Relaxed structures from a DFT study of one Ar atom in amorphous LaAlO3

They can include metastable forms, forms that only their symmetry keeps from distorting, and reference structures, such as a clean host or a free molecule. Many lattices were held, and may come from another functional. Learned potentials proposed many of the starting structures, and made any amorphous part.

A cell of the film with one added Ar (21 Al, 1 Ar, 21 La and 63 O atoms), relaxed in r2SCAN+rVV10:
106
Lattice="11.9052 0.3517 0.0342 0.347 11.219 -0.4251 0.0254 -0.4114 11.3609" pbc="T T T"
O 7.115 8.892 -0.161
La 6.228 6.306 0.035
O 0.419 8.431 -0.015
O 9.237 7.039 0.135
Al 7.423 3.165 0.231
O 2.526 11.205 0.297
La 2.182 6.964 0.453
La 0.884 3.548 0.651
Al 3.574 1.003 0.787
O 3.634 2.838 0.8
Al 8.516 8.463 0.833
O 11.825 6.011 0.906
O 7.661 4.675 1.064
O 9.339 9.958 1.198
O 4.394 7.496 1.583
O 7.298 2.213 1.683
La 5.636 9.524 1.717
O 10.183 1.066 1.787
O 2.443 4.942 1.941
La 9.742 5.777 2.015
O 4.583 0.597 2.12
O 7.504 7.727 2.136
La 11.682 9.931 2.168
Al 3.81 3.883 2.297
O 11.184 3.792 2.406
O 5.41 4.596 2.445
Al 6.921 3.685 2.671
O 1.921 7.926 2.73
Al 10.849 2.178 2.951
O 10.855 7.711 3.027
Ar 2.81 10.442 3.099
Al 3.607 7.607 3.191
La 8.228 0.515 3.253
O 6.519 10.908 3.386
O 0.194 0.82 3.543
O 3.688 2.714 3.627
O 8.048 4.708 3.645
La 0.918 5.99 3.636
Al 4.971 1.303 3.731
O 4.905 8.614 3.901
La 6.324 6.614 4.041
O 10.241 10.471 3.965
O 6.403 2.473 4.056
O 9.596 2.356 4.228
O 3.542 6.226 4.246
Al 9.17 3.972 4.795
La 1.717 1.676 4.951
La 9.901 8.412 5.013
O 1.386 4.216 5.098
O 10.45 5.136 5.081
O 7.625 8.058 5.232
O 4.295 0.729 5.305
La 6.157 9.971 5.564
Al 6.945 2.491 5.744
O 0.448 7.366 5.682
La 3.836 4.559 5.839
Al 11.783 4.492 6.053
O 7.531 0.889 6.193
O 8.147 3.692 6.179
O 0.791 -0.203 6.313
La 10.352 0.796 6.317
O 5.797 5.955 6.267
O 11.747 2.812 6.48
La 1.968 9.221 6.716
O 5.589 2.818 6.798
Al 4.369 1.56 6.862
O 2.85 2.376 6.909
O 9.959 9.973 6.891
O 4.317 9.254 6.951
Al 11.851 7.088 7.257
O 10.072 7.288 7.428
La 7.994 5.836 7.466
O 11.994 5.371 7.565
O 3.17 5.661 7.712
O 5.03 0.392 7.981
La 4.903 7.244 8.143
Al 9.411 8.828 8.078
O 7.683 8.496 8.209
O 9.626 1.744 8.335
La 1.186 2.8 8.515
O 0.671 7.758 8.467
La 7.238 1.439 8.594
O 2.683 10.347 8.727
Al 4.438 10.545 8.66
O 9.175 4.664 9.002
O 6.587 6.089 9.213
O 3.606 3.326 9.33
Al 3.147 4.996 9.327
Al 9.767 3.097 9.44
O 5.287 9.264 9.502
Al 7.019 9.291 9.642
O 7.788 10.87 9.582
O 10.153 8.938 9.662
Al 11.91 9.032 9.836
O 12.109 10.756 9.94
O 1.567 4.879 10.087
La 10.983 5.986 10.055
O 11.254 3.588 10.184
O 1.444 1.548 10.344
O 4.044 6.135 10.301
Al 1.471 -0.17 10.512
O 4.264 0.617 10.479
Al 4.418 2.389 10.5
O 6.099 2.853 10.492
O 8.747 2.246 10.608
La 9.529 0.005 11.083

A cell of the film with one added Ar (21 Al, 1 Ar, 21 La and 63 O atoms), relaxed in r2SCAN+rVV10:
106
Lattice="11.9052 0.3517 0.0342 0.347 11.219 -0.4251 0.0254 -0.4114 11.3609" pbc="T T T"
O 7.138 8.845 -0.148
O 0.409 8.306 -0.012
Ar 3.235 9.458 0.03
La 6.261 6.324 0.079
O 9.251 6.997 0.219
Al 7.436 3.108 0.253
La 2.161 6.812 0.547
La 0.907 3.432 0.593
O 1.756 0.771 0.812
O 3.764 2.902 0.843
Al 3.439 1.124 0.942
Al 8.535 8.437 0.883
O 11.877 5.968 0.971
O 7.627 4.627 1.084
O 9.309 9.951 1.247
O 7.235 2.178 1.715
O 10.192 1.017 1.843
O 4.49 7.452 1.773
La 5.698 9.533 1.793
O 2.443 4.913 2.016
La 9.82 5.699 2.065
O 7.507 7.734 2.183
La 11.741 9.941 2.222
O 4.258 0.468 2.307
Al 3.835 3.904 2.349
O 11.272 3.686 2.387
O 5.411 4.642 2.566
Al 6.906 3.684 2.7
O 1.931 8.184 2.757
Al 10.926 2.1 2.984
O 10.868 7.701 3.054
La 8.259 0.53 3.315
Al 3.573 7.793 3.277
O 6.511 10.988 3.387
O 0.22 0.662 3.595
O 3.716 2.725 3.667
O 8.048 4.703 3.655
La 0.966 6.084 3.683
Al 4.953 1.278 3.788
La 6.279 6.666 4.019
O 4.844 8.809 3.972
O 10.255 10.471 4.011
O 6.397 2.479 4.091
O 9.652 2.348 4.241
O 3.432 6.42 4.351
Al 9.178 3.959 4.788
La 1.798 1.551 4.916
O 10.466 5.14 4.973
La 9.861 8.426 5.009
O 1.427 4.268 5.061
O 7.569 8.155 5.191
O 4.293 0.74 5.386
La 6.134 10.018 5.619
O 0.428 7.41 5.695
Al 6.947 2.508 5.772
La 3.834 4.589 5.8
Al 11.794 4.494 5.939
O 1.197 11.008 5.918
O 7.528 0.895 6.208
O 8.175 3.692 6.186
La 10.409 0.799 6.345
O 11.788 2.81 6.346
O 5.792 6.003 6.262
O 2.868 2.463 6.846
O 5.612 2.854 6.838
La 1.965 9.209 6.776
Al 4.37 1.624 6.934
O 9.965 9.992 6.931
O 4.296 9.315 7.038
Al 11.807 7.098 7.246
O 10.038 7.295 7.397
O 11.925 5.374 7.475
La 7.99 5.815 7.501
O 3.212 5.575 7.769
O 4.977 0.483 8.112
Al 9.413 8.826 8.093
La 4.897 7.233 8.155
O 7.69 8.471 8.214
O 9.674 1.813 8.333
La 1.192 3.002 8.368
O 0.648 7.735 8.471
La 7.308 1.412 8.604
Al 4.404 10.535 8.708
O 2.648 10.32 8.861
O 9.126 4.663 9.055
O 6.559 6.091 9.233
O 3.635 3.261 9.389
Al 3.222 4.943 9.4
Al 9.778 3.117 9.501
O 5.322 9.259 9.483
O 7.803 10.839 9.606
O 10.155 8.885 9.685
Al 7.04 9.256 9.657
Al 11.919 8.986 9.873
O 1.202 1.618 9.99
O 12.091 10.703 10.044
O 1.604 4.877 10.102
La 10.989 6.018 10.126
O 11.213 3.7 10.271
O 4.069 6.095 10.399
Al 1.351 -0.001 10.477
Al 4.471 2.295 10.521
O 6.156 2.708 10.458
O 4.146 0.54 10.642
O 8.798 2.2 10.664
La 9.514 -0.061 11.157

A cell of the film (21 Al, 21 La and 63 O atoms), relaxed in r2SCAN+rVV10:
105
Lattice="11.9052 0.3517 0.0342 0.347 11.219 -0.4251 0.0254 -0.4114 11.3609" pbc="T T T"
O 7.143 8.871 -0.167
La 6.267 6.339 0.046
O 0.457 8.46 -0.036
O 9.247 7.027 0.171
Al 7.403 3.127 0.265
O 2.302 11.218 0.355
La 2.211 6.995 0.462
La 0.913 3.572 0.637
Al 3.393 0.954 0.901
O 3.588 2.788 0.874
O 11.86 6.037 0.908
Al 8.538 8.468 0.855
O 7.624 4.652 1.078
O 9.326 9.981 1.215
O 4.383 7.574 1.643
O 7.252 2.195 1.73
La 5.64 9.582 1.706
O 10.216 1.068 1.788
O 2.476 4.986 1.957
La 9.777 5.758 2.041
O 7.497 7.736 2.139
La 11.864 10.062 2.165
O 4.28 0.506 2.309
Al 3.806 3.886 2.324
O 11.217 3.78 2.374
O 5.393 4.625 2.5
Al 6.903 3.697 2.706
O 1.913 8.212 2.754
Al 10.923 2.169 2.938
O 10.87 7.661 3.05
Al 3.566 7.813 3.234
La 8.285 0.516 3.277
O 0.324 0.793 3.43
O 6.529 10.994 3.354
La 0.962 6.075 3.645
O 3.716 2.756 3.691
O 8.053 4.711 3.661
Al 4.965 1.297 3.782
O 4.869 8.799 3.909
La 6.294 6.687 4.009
O 10.336 10.509 3.971
O 6.395 2.498 4.097
O 9.681 2.347 4.231
O 3.457 6.429 4.303
Al 9.193 3.955 4.786
La 1.809 1.547 4.939
O 1.427 4.233 5.03
O 10.485 5.105 5.046
La 9.911 8.447 4.973
O 7.607 8.151 5.163
O 4.303 0.748 5.377
La 6.156 10.02 5.583
O 0.445 7.367 5.682
Al 6.95 2.495 5.774
La 3.825 4.585 5.777
O 1.183 10.951 5.838
Al 11.835 4.453 5.986
O 7.529 0.884 6.215
O 8.189 3.666 6.183
O 5.816 5.98 6.225
La 10.379 0.793 6.362
O 11.829 2.768 6.42
La 1.989 9.166 6.72
Al 4.369 1.611 6.938
O 2.859 2.443 6.892
O 5.618 2.836 6.854
O 9.973 9.969 6.907
O 4.338 9.27 6.997
Al 11.825 7.052 7.234
O 10.051 7.267 7.388
O 11.995 5.333 7.515
La 8.009 5.798 7.463
O 3.232 5.584 7.74
O 4.975 0.447 8.095
La 4.921 7.22 8.135
Al 9.407 8.803 8.065
O 7.675 8.478 8.192
O 9.646 1.774 8.354
La 1.187 2.837 8.5
O 0.649 7.708 8.456
La 7.246 1.442 8.623
Al 4.41 10.504 8.713
O 2.655 10.275 8.773
O 9.162 4.665 9.043
O 6.593 6.063 9.209
O 3.601 3.259 9.411
Al 3.2 4.947 9.369
Al 9.767 3.103 9.489
O 5.29 9.222 9.527
Al 7.024 9.263 9.637
O 7.778 10.85 9.585
O 10.142 8.877 9.66
Al 11.903 9.017 9.809
O 12.046 10.75 9.856
O 1.595 4.895 10.094
La 10.993 6.007 10.079
O 11.26 3.617 10.204
O 1.424 1.54 10.306
O 4.074 6.111 10.342
Al 1.4 -0.176 10.497
O 6.074 2.719 10.531
O 4.168 0.507 10.622
O 8.745 2.229 10.646
Al 4.387 2.275 10.57
La 9.511 -0.041 11.107

A cell of the film (21 Al, 21 La and 63 O atoms), relaxed in r2SCAN+rVV10:
105
Lattice="12.098 -0.072 0.1081 -0.0784 11.0213 -0.0475 0.1038 -0.0461 11.2442" pbc="T T T"
O 0.101 4.04 0.053
O 2.636 10.627 0.061
O 8.642 4.793 0.238
La 1.329 6.094 0.189
La 2.7 2.012 0.446
O 3.383 4.545 0.506
O 6.43 8.996 0.474
La 9.485 7.279 0.852
Al 4.605 5.724 1.087
O 8.619 0.016 1.174
O 6.443 2.147 1.203
La 0.306 10.073 1.313
La 4.19 9.484 1.494
Al 7.37 9.77 1.697
O 3.553 6.919 1.842
La 11.601 3.183 2.099
O 1.098 1.656 2.174
La 7.635 3.834 2.194
O 5.734 5.24 2.339
O 3.993 1.183 2.36
O 11.358 8.009 2.479
O 6.114 10.66 2.531
Al 5.71 1.343 2.557
O 0.639 5.396 2.573
O 8.105 8.486 2.643
Al 9.34 0.6 2.742
O 10.754 10.768 2.846
O 9.45 2.34 2.912
O 2.186 9.785 2.87
O 10.028 5.635 3.012
Al 11.6 6.501 3.317
La 2.764 5.377 3.699
La 6.471 6.928 3.915
O 4.629 8.752 3.903
O 6.435 2.055 4
Al 2.895 8.763 4.104
O 8.478 0.049 4.193
La 2.307 0.995 4.176
O 7.769 4.572 4.434
O 1.844 7.4 4.372
La 9.856 9.104 4.39
Al 9.259 5.463 4.61
O 2.755 3.279 4.673
O 4.659 5.668 5.09
O 11.539 6.982 5.073
La 5.896 10.487 5.09
O 8.757 7.049 5.168
La 8.734 2.215 5.387
Al 0.766 8.318 5.542
O 4.316 0.968 5.65
La 5.021 3.241 5.574
O 10.342 4.507 5.637
O 2.324 9.484 5.624
O 11.712 9.576 5.785
O 0.687 1.265 5.984
O 6.287 7.618 6.07
O 1.035 5.297 6.379
Al 11.417 5.722 6.352
Al 5.08 6.489 6.603
O 9.909 0.512 6.687
Al 11.645 0.051 6.784
O 7.155 2.69 7.012
O 4.597 9.654 6.994
Al 3.019 8.826 7.143
La 1.327 3.108 7.159
O 1.177 7.847 7.22
O 7.304 10.298 7.161
O 3.542 7.048 7.257
O 3.629 3.14 7.527
O 5.813 5.167 7.523
Al 1.932 6.298 7.544
La 8.235 7.253 7.61
O 10.869 6.286 7.898
Al 8.917 10.608 7.87
Al 7.103 4.076 8.03
O 9.615 9.003 7.955
Al 5.941 9.637 8.104
La 3.663 0.785 8.261
O 11.781 10.844 8.48
O 11.496 2.687 8.627
O 8.415 5.063 8.61
O 2.511 9.652 8.596
O 6.25 8.076 8.734
O 1.988 5.442 9.048
La 11.624 8.389 9.103
O 5.483 10.85 9.254
O 1.724 1.711 9.432
La 4.225 4.383 9.408
Al 12.085 1.276 9.544
O 8.85 0.26 9.564
O 6.654 3.782 9.726
La 10.648 4.57 9.658
O 4.474 2.163 10.045
Al 2.767 9.16 10.226
La 6.749 1.449 10.272
Al 7.512 5.328 10.331
O 7.945 7.064 10.338
Al 6.084 7.783 10.457
O 4.239 8.269 10.598
O 11.292 6.514 10.732
O 1.31 8.354 10.799
O 5.764 5.998 10.899
Al 9.774 10.865 10.914
O 11.264 0.916 11.102
O 10.457 9.266 11.097

A cell of the film with one added Ar (21 Al, 1 Ar, 21 La and 63 O atoms), relaxed in r2SCAN+rVV10:
106
Lattice="12.098 -0.072 0.1081 -0.0784 11.0213 -0.0475 0.1038 -0.0461 11.2442" pbc="T T T"
O 2.665 10.614 0.053
O 8.654 4.774 0.216
La 1.306 6.078 0.18
La 2.797 1.989 0.479
O 3.384 4.557 0.52
O 6.42 9.004 0.473
La 9.491 7.282 0.875
Al 4.604 5.748 1.076
O 8.604 0.02 1.168
O 6.398 2.159 1.201
La 0.333 10.053 1.332
La 4.203 9.481 1.489
Al 7.374 9.765 1.685
La 11.533 2.968 1.775
O 3.562 6.936 1.858
O 1.112 1.578 2.097
La 7.631 3.848 2.19
O 5.748 5.26 2.307
O 4.012 1.131 2.411
O 0.579 5.334 2.519
O 11.372 7.99 2.483
O 6.138 10.654 2.543
Al 5.73 1.332 2.573
O 8.124 8.496 2.629
Al 9.313 0.59 2.746
O 10.753 10.796 2.831
O 9.402 2.331 2.869
O 2.191 9.75 2.871
O 9.962 5.664 3.04
Al 11.573 6.456 3.304
La 2.717 5.314 3.641
La 6.437 6.945 3.886
O 4.642 8.74 3.883
O 6.462 2.057 4.007
Al 2.908 8.69 4.072
O 8.485 0.046 4.219
La 2.351 0.942 4.231
O 7.698 4.621 4.426
O 1.835 7.345 4.354
La 9.885 9.116 4.403
O 2.8 3.236 4.631
Al 9.179 5.525 4.632
Ar 11.79 2.705 4.725
O 4.611 5.661 5.055
O 11.523 6.99 5.063
O 8.707 7.134 5.149
La 5.907 10.453 5.091
La 8.681 2.21 5.38
Al 0.782 8.302 5.525
O 4.342 0.95 5.634
La 5.017 3.248 5.564
O 2.366 9.421 5.596
O 10.159 4.641 5.785
O 11.763 9.595 5.79
O 6.248 7.621 6.059
O 1.041 1.072 6.349
O 0.967 5.279 6.385
Al 11.366 5.775 6.378
Al 5.053 6.471 6.565
O 10.012 0.544 6.691
Al 11.743 0.011 6.893
O 7.157 2.699 7.02
O 4.607 9.663 7.01
Al 3.038 8.814 7.138
O 3.531 7.036 7.249
O 1.161 7.837 7.21
O 7.331 10.341 7.156
La 1.354 3.134 7.304
O 3.651 3.137 7.532
O 5.792 5.162 7.495
Al 1.914 6.289 7.516
La 8.227 7.288 7.586
O 10.856 6.354 7.93
O 9.635 9.021 7.909
Al 8.965 10.639 7.854
Al 7.096 4.098 8.018
Al 5.965 9.677 8.109
La 3.626 0.775 8.242
O 11.469 2.678 8.629
O 8.386 5.109 8.603
O 2.502 9.631 8.588
O 11.721 10.824 8.613
O 6.294 8.123 8.741
O 1.988 5.405 9.004
La 11.627 8.392 9.128
O 5.478 10.879 9.251
La 4.236 4.395 9.411
O 1.705 1.719 9.503
O 8.857 0.266 9.559
Al 12.064 1.304 9.593
La 10.615 4.612 9.602
O 6.656 3.795 9.716
O 4.479 2.175 10.025
Al 2.778 9.146 10.219
La 6.754 1.467 10.26
Al 7.514 5.34 10.329
O 7.949 7.074 10.373
Al 6.096 7.792 10.451
O 4.25 8.256 10.584
O 11.283 6.52 10.74
O 1.325 8.342 10.803
O 5.76 6.005 10.88
Al 9.768 10.882 10.92
O 0.223 4.01 11.135
O 10.485 9.303 11.121
O 11.19 1.032 11.153

A cell of the film with one added Ar (21 Al, 1 Ar, 21 La and 63 O atoms), relaxed in r2SCAN+rVV10:
106
Lattice="12.098 -0.072 0.1081 -0.0784 11.0213 -0.0475 0.1038 -0.0461 11.2442" pbc="T T T"
O 0.069 3.975 0.093
O 8.668 4.86 0.301
La 1.156 6.136 0.344
La 2.226 2.257 0.445
O 3.34 5.013 0.491
O 6.501 9.286 0.51
Al 4.307 6.539 0.848
La 9.619 7.256 1.03
La 0.363 9.875 1.198
O 8.768 0.114 1.257
O 6.33 2.058 1.384
La 4.221 9.869 1.422
La 6.712 4.233 1.792
O 3.093 7.364 1.949
O 3.624 1.132 2.017
O 11.977 7.644 2.046
Al 7.436 9.95 1.953
O 0.923 1.844 2.31
La 11.342 3.414 2.29
O 5.274 5.993 2.253
O 8.044 8.347 2.54
O 6.002 10.894 2.564
Al 5.169 1.576 2.723
O 0.89 5.124 2.671
O 2.159 9.815 2.789
Al 9.594 0.421 2.899
O 10.818 10.283 2.899
O 10.456 5.783 3.013
O 4.971 3.327 3.204
Al 0.061 6.597 3.309
La 3.17 5 3.392
O 10.015 1.969 3.582
Al 2.887 8.374 3.569
O 7.849 4.989 3.662
O 4.666 8.683 3.695
O 8.268 10.594 3.796
La 6.522 7.025 3.906
La 2.144 0.92 4.057
O 1.67 7.206 4.154
Ar 7.438 2.206 4.282
Al 9.339 5.588 4.352
O 4.711 1.046 4.534
La 9.869 9.068 4.722
La 5.959 10.266 4.923
O 2.704 3.157 4.995
O 4.726 5.489 5.112
O 11.534 7.095 5.095
O 8.765 7.024 5.214
O 2.547 9.149 5.404
O 10.326 4.654 5.532
Al 0.933 8.263 5.482
La 4.966 3.141 5.666
O 11.987 9.611 5.656
O 0.494 1.393 5.916
La 9.796 2.447 6.134
O 6.212 7.593 6.163
O 0.958 5.263 6.413
Al 11.408 5.829 6.351
O 10.011 0.194 6.61
Al 5.1 6.334 6.591
Al 11.796 -0.056 6.747
O 4.669 9.929 6.915
Al 3.291 8.792 6.958
O 7.657 2.789 7.058
La 1.498 3.13 7.111
O 7.367 10.244 7.12
O 3.581 6.994 7.168
O 1.094 7.762 7.189
Al 1.954 6.278 7.507
O 3.779 2.785 7.646
O 5.836 5.05 7.585
La 8.169 7.228 7.626
O 9.666 8.897 7.808
O 10.766 6.206 7.91
Al 8.94 10.487 7.872
Al 7.175 4.009 8.149
Al 5.978 9.756 8.088
O 11.202 2.553 8.337
O 11.949 10.769 8.422
O 2.812 9.323 8.54
O 8.393 5.124 8.716
La 3.495 0.647 8.796
O 6.253 8.233 8.843
O 2.117 5.284 8.918
La 11.585 8.255 9.073
O 5.541 10.916 9.31
Al 11.942 1.265 9.4
O 1.525 1.881 9.405
La 4.274 4.351 9.539
O 8.889 0.139 9.559
La 10.641 4.51 9.72
O 6.721 3.703 9.855
Al 2.848 8.89 10.196
O 4.329 2.208 10.387
Al 7.615 5.447 10.354
O 8.098 7.197 10.374
La 6.789 1.365 10.532
Al 6.402 7.914 10.563
O 1.311 8.23 10.624
O 11.244 6.447 10.653
O 5.95 6.073 10.939
O 4.27 7.963 10.875
O 11.248 0.911 10.988
O 2.748 10.509 10.976
Al 9.799 10.817 10.955
O 10.518 9.228 11.116

A cell of the film with one added Ar (21 Al, 1 Ar, 21 La and 63 O atoms), relaxed in r2SCAN+rVV10:
106
Lattice="12.098 -0.072 0.1081 -0.0784 11.0213 -0.0475 0.1038 -0.0461 11.2442" pbc="T T T"
Ar 9.261 2.599 0.085
O 0.055 3.994 0.185
La 1.161 6.154 0.386
La 2.353 2.16 0.523
O 8.442 5.134 0.508
O 6.405 9.109 0.468
O 3.321 4.943 0.572
Al 4.374 6.43 0.889
La 9.577 7.22 1.036
O 8.644 -0.001 1.244
La 0.256 9.951 1.311
O 6.45 2.011 1.458
La 4.178 9.796 1.476
Al 7.313 9.839 1.756
O 3.749 1.099 2.11
O 3.201 7.229 2.074
La 7.138 4.016 2.185
O 5.51 5.861 2.173
O 11.815 7.688 2.164
O 0.981 1.688 2.382
La 11.5 3.355 2.356
O 6.067 10.801 2.564
O 0.892 5.171 2.715
Al 5.314 1.516 2.805
O 8.016 8.601 2.797
O 2.159 9.741 2.788
Al 9.321 0.555 2.868
O 10.624 10.504 2.951
O 9.483 2.288 3.111
O 10.354 5.669 3.096
O 5.183 3.266 3.324
La 3.232 4.921 3.381
Al -0.012 6.592 3.37
Al 2.883 8.319 3.639
O 4.667 8.639 3.765
La 6.508 6.962 3.933
La 2.29 0.843 4.152
O 1.596 7.233 4.196
O 8.398 0.162 4.346
O 7.867 4.588 4.308
Al 9.361 5.501 4.549
O 4.919 1.029 4.602
La 9.793 9.162 4.744
O 2.744 3.132 4.938
La 6.072 10.203 4.951
O 4.719 5.539 5.11
O 8.741 7.026 5.202
O 11.467 7.055 5.151
O 2.482 9.189 5.427
Al 0.859 8.287 5.516
La 9.093 2.33 5.551
La 5.066 3.164 5.706
O 10.357 4.516 5.675
O 11.873 9.62 5.696
O 0.764 1.25 5.991
O 6.219 7.622 6.136
Al 11.405 5.779 6.399
O 0.962 5.264 6.511
Al 5.085 6.389 6.607
O 10.024 0.436 6.705
Al 11.773 0.007 6.79
O 4.633 9.957 6.902
O 7.324 2.775 6.973
Al 3.244 8.823 6.979
La 1.467 3.098 7.12
O 3.553 7.025 7.169
O 1.073 7.799 7.22
O 7.358 10.299 7.171
O 5.818 5.122 7.615
Al 1.937 6.322 7.57
O 3.754 2.838 7.664
La 8.168 7.25 7.675
O 9.661 8.974 7.754
O 10.753 6.286 7.922
Al 8.955 10.58 7.885
Al 7.127 4.031 8.143
Al 5.94 9.777 8.079
O 11.967 10.762 8.455
O 11.431 2.589 8.595
O 2.777 9.334 8.58
O 8.405 5.062 8.743
O 6.118 8.206 8.747
La 3.49 0.65 8.765
O 2.067 5.416 9.048
La 11.572 8.314 9.107
O 5.496 10.87 9.349
Al 12.046 1.2 9.529
O 8.882 0.136 9.601
O 1.628 1.808 9.556
La 4.228 4.373 9.565
La 10.735 4.569 9.579
O 6.686 3.711 9.844
O 7.977 7.201 10.246
Al 2.788 8.928 10.249
O 4.374 2.187 10.395
Al 7.505 5.446 10.384
Al 6.24 7.844 10.447
La 6.665 1.405 10.54
O 11.221 6.461 10.708
O 1.243 8.315 10.736
O 5.797 6.071 10.787
O 4.165 7.943 10.919
O 2.774 10.546 11.038
Al 9.767 10.735 10.975
O 11.37 0.645 11.081
O 10.407 9.132 11.154

A cell of the film (21 Al, 21 La and 63 O atoms), relaxed in r2SCAN+rVV10:
105
Lattice="12.098 -0.072 0.1081 -0.0784 11.0213 -0.0475 0.1038 -0.0461 11.2442" pbc="T T T"
La 1.319 6.011 0.146
O 2.458 10.66 0.101
O 0.595 3.769 0.261
La 2.547 2.115 0.404
O 3.487 4.652 0.468
O 8.481 4.788 0.493
O 6.454 8.898 0.45
La 9.514 7.194 0.891
O 6.387 2.161 1.114
Al 4.66 5.793 1.147
O 8.617 0.033 1.229
La 0.242 10.101 1.362
La 4.099 9.604 1.532
Al 7.359 9.757 1.665
O 3.683 7.004 1.945
O 1.034 1.598 2.234
La 11.637 3.197 2.224
O 3.908 1.119 2.261
O 5.832 5.286 2.341
Al 5.613 1.341 2.437
La 7.6 3.706 2.374
O 11.307 8.01 2.437
O 6.088 10.678 2.44
O 0.634 5.466 2.572
O 8.094 8.482 2.623
Al 9.287 0.608 2.869
O 2.17 9.786 2.918
O 10.694 10.743 2.928
O 10.015 5.656 2.986
O 9.48 2.332 3.076
Al 11.573 6.538 3.312
La 2.735 5.431 3.72
O 6.258 2.071 3.892
La 6.426 7.041 3.878
O 4.669 8.874 3.945
La 2.271 1.016 4.21
Al 2.943 8.816 4.166
O 8.394 0.018 4.276
O 1.906 7.449 4.447
O 2.767 3.293 4.547
La 9.816 9.128 4.468
O 7.847 4.46 4.592
Al 9.292 5.444 4.596
O 4.655 5.703 5.075
O 8.763 7.025 5.113
O 11.574 7.048 5.059
La 5.965 10.658 5.098
O 10.563 4.505 5.443
La 4.976 3.251 5.53
Al 0.797 8.376 5.572
O 4.252 1.009 5.688
La 8.903 2.473 5.724
O 2.346 9.542 5.673
O 11.74 9.627 5.781
O 0.68 1.33 6.064
O 6.309 7.621 6.091
O 1.131 5.331 6.335
Al 11.516 5.737 6.277
Al 5.089 6.499 6.581
O 9.929 0.539 6.745
Al 11.663 0.065 6.82
O 6.885 2.502 7.036
O 4.646 9.682 7.027
Al 3.062 8.879 7.175
O 7.313 10.338 7.183
La 1.262 3.163 7.299
O 3.583 7.094 7.287
O 1.18 7.872 7.254
O 3.569 3.211 7.519
O 5.859 5.203 7.515
Al 1.973 6.332 7.535
La 8.235 7.1 7.528
O 8.738 4.493 7.579
O 10.92 6.233 7.838
O 9.592 8.938 7.83
Al 7.123 4.014 7.874
Al 8.932 10.565 7.876
Al 5.996 9.644 8.128
La 3.71 0.827 8.223
O 11.74 10.8 8.515
O 2.517 9.735 8.592
O 11.407 2.685 8.748
O 6.35 8.104 8.848
O 2.04 5.432 9.017
La 11.531 8.335 9.099
O 5.492 10.816 9.327
O 1.691 1.69 9.377
La 4.264 4.424 9.362
La 10.307 4.611 9.466
O 8.851 0.206 9.582
Al 12.046 1.235 9.58
O 6.888 3.917 9.631
O 8.475 6.462 9.826
O 4.502 2.249 9.999
La 6.764 1.486 10.205
Al 2.587 9.241 10.233
Al 5.748 7.935 10.454
Al 7.403 5.325 10.583
O 4.043 8.317 10.611
O 1.173 8.346 10.745
O 11.281 6.276 10.779
O 5.84 6.169 10.953
Al 9.739 10.82 10.96
O 11.274 0.813 11.143
O 10.338 9.179 11.085

A cell of the film (21 Al, 21 La and 63 O atoms), relaxed in r2SCAN+rVV10:
105
Lattice="12.098 -0.072 0.1081 -0.0784 11.0213 -0.0475 0.1038 -0.0461 11.2442" pbc="T T T"
O 0.096 3.958 0.089
O 8.598 4.746 0.235
La 1.246 6.052 0.231
La 2.408 2.132 0.497
O 6.422 9.065 0.451
O 3.386 4.905 0.584
Al 4.441 6.403 0.864
La 9.543 7.203 0.99
O 8.592 0.083 1.169
La 0.241 10.01 1.307
O 6.465 2.015 1.428
La 4.199 9.768 1.482
Al 7.331 9.859 1.701
O 5.741 5.913 2.022
O 3.765 1.071 2.098
La 11.461 3.353 2.226
La 7.264 3.975 2.165
O 3.316 7.157 2.151
O 1.032 1.792 2.377
O 11.477 7.999 2.528
O 6.091 10.796 2.537
O 0.813 5.276 2.561
O 8.094 8.626 2.698
Al 9.255 0.692 2.774
Al 5.33 1.525 2.769
O 2.159 9.712 2.773
O 10.662 10.794 2.834
O 9.351 2.432 2.987
O 10.307 5.662 3.048
O 5.201 3.282 3.271
La 3.161 4.907 3.33
Al 12.022 6.561 3.47
Al 2.898 8.313 3.667
O 4.675 8.704 3.784
La 6.506 6.986 3.887
La 2.3 0.857 4.133
O 1.559 7.239 4.154
O 8.426 0.215 4.277
O 7.817 4.696 4.297
La 9.956 9.111 4.396
Al 9.351 5.538 4.537
O 4.932 1.033 4.573
O 2.725 3.133 4.899
O 4.666 5.579 5.007
La 6.117 10.232 4.95
O 8.753 7.104 5.133
O 11.462 6.988 5.188
O 2.489 9.134 5.445
La 9.122 2.306 5.528
Al 0.85 8.248 5.53
La 5.045 3.18 5.637
O 10.317 4.523 5.667
O 11.863 9.585 5.698
O 0.79 1.197 6.004
O 6.217 7.591 6.127
Al 11.399 5.728 6.444
O 0.969 5.231 6.533
Al 5.058 6.366 6.531
O 10.039 0.454 6.715
Al 11.769 -0.03 6.799
O 7.323 2.758 6.853
O 4.666 9.927 6.931
Al 3.272 8.803 6.993
La 1.46 3.058 7.134
O 3.553 7.003 7.158
O 1.05 7.765 7.238
O 7.387 10.301 7.158
O 5.744 5.05 7.498
O 3.753 2.788 7.632
Al 1.941 6.303 7.577
La 8.218 7.274 7.568
O 9.66 8.985 7.918
Al 8.977 10.597 7.884
Al 7.102 4.023 8.006
O 10.752 6.23 7.976
Al 5.993 9.772 8.098
O 11.931 10.771 8.489
O 11.435 2.628 8.569
O 8.338 5.095 8.602
O 2.782 9.289 8.599
La 3.538 0.622 8.768
O 6.255 8.213 8.773
O 2.113 5.435 9.074
La 11.569 8.288 9.127
O 5.561 10.883 9.358
Al 12.028 1.246 9.523
O 1.637 1.784 9.531
La 4.269 4.325 9.515
O 8.891 0.233 9.58
O 6.688 3.66 9.698
La 10.597 4.488 9.675
Al 7.525 5.323 10.295
Al 2.777 8.898 10.276
O 4.408 2.171 10.377
O 8.056 7.079 10.363
Al 6.356 7.778 10.447
La 6.78 1.427 10.518
O 5.822 6.017 10.67
O 11.23 6.429 10.776
O 1.228 8.301 10.807
O 4.124 7.876 10.949
O 2.785 10.528 11.039
Al 9.769 10.822 10.958
O 11.286 0.832 11.092
O 10.418 9.209 11.177
